Calculated properties

Q: What does rev-vdW-DF2 give for CoH(PF3)4 adsorbed on CoSi2(110) exposing both Co and Si atoms?
A: The largest Co-P bond length inside the adsorbate is 2.08 angstrom, the largest F-P bond length inside the adsorbate is 1.58 angstrom and the adsorbate Co–H bond length is 1.50 angstrom.